Fe$_4$Al$_3$ [C2/m], (010) facet, slab: large by learned potential, on a structure that it relaxed and DFT didn't -> ML-potential ΔE$_{ads}$(COOH) on the ML-relaxed, not DFT-relaxed, structure -0.94 eV, ML-potential ΔE$_{ads}$(HCOO) on the ML-relaxed, not DFT-relaxed, structure -1.29 eV, ΔΔE_ads(COOH − HCOO) (relaxed and evaluated with the same ML potential, not DFT-relaxed) 0.342 eV
Ag2CdSnSe3S [Cm] by DFT (r2SCAN) -> lowest E$_f$ (antisite pair) 0.16 eV
orthorhombic BiSbSe$_3$, (100) facet by r2SCAN+rVV10 -> surface energy γ 0.2 J/m²
LaGeBi [Cmcm], (021) facet by r2SCAN+rVV10 -> surface energy γ 0.8 J/m²
marcasite FeTe$_2$ [Pnnm], palladium-on-iron substitution (Pd$_\text{Fe}$) by the study of a defect (r2SCAN, along one configuration coordinate) -> full width at half-maximum (FWHM) of the defect-related PL band at room temperature 0.11 eV
Pr$_3$NbO$_4$I$_6$ [P6$_3$/m], (10$\bar{1}$0) facet by DD-RSH-CAM, as a correction to r2SCAN+rVV10 (remark: 4f levels left out) -> E$_{vac}$ − E$_{VBM}$ (DD-RSH-CAM) 7.10 eV, depth of the DD-RSH-CAM conduction band minimum below the vacuum level 4.33 eV
ZnFeB4C16N16 [P-3m1] by r2SCAN+rVV10 -> mass density 1.77 g/cm3, ΔE vs. competing phases 547 meV atom⁻¹, E$_{coh}$ per atom 5.89 eV per atom
Ge$_3$Te$_4$ [R$\bar{3}$m] by DFT (r2SCAN) -> shear elastic modulus 7 GPa, Young's modulus E 19 GPa
inverse Heusler Fe$_2$CoSi by DFT-PBEsol -> bulk elastic modulus 248 GPa
VAu$_5$ [C2/m] by DFT (r2SCAN) -> maximum atomic magnetic moment μ$_{max}$ 2.50 μB, volume magnetization μ$_{0M}$ 0.00 T, Fermi-level spin polarization magnitude 0.00 %, E(lowest non-FM order) − E(FM) -65 meV per magnetic atom
ScTi$_2$N$_2$ [R$\bar{3}$m] by DFT (r2SCAN) -> mass density 4.68 g/cm3, E$_{coh}$ per atom 6.29 eV per atom, electronic DOS g(E$_F$) 0.554 per eV per atom
Tc$_3$Si [P4/mmm] by DFT (r2SCAN) -> bulk elastic modulus 300 GPa